## free-standing (011) slab of monoclinic (P21/c) Hf0.5Zr0.5O2 with 8 cation layers, alternating Hf and Zr planes, 3 NH3 adsorbed per 38 Å² cell on each surface
r2SCAN+rVV10 results
remark: not checked against measurements; sensitive to the arrangement of H
mean bond distance of OH bridging 2 cations on the side with the lower vacuum level: 2.20 Å
average Bader charge of OH bonded to 2 cations on the surface with the lower vacuum level: -0.71 e